When the ligand transfer F* + BCl3 → Cl* + BFCl2, which hands Cl to a top Sc atom (originally bonded to 6 F) on ScF3 (100) facet at its site of sixfold coordination (1.62 nm² cell) is calculated with r2SCAN+rVV10, the product-state length of the new Cl-Sc bond is 2.51 angstrom.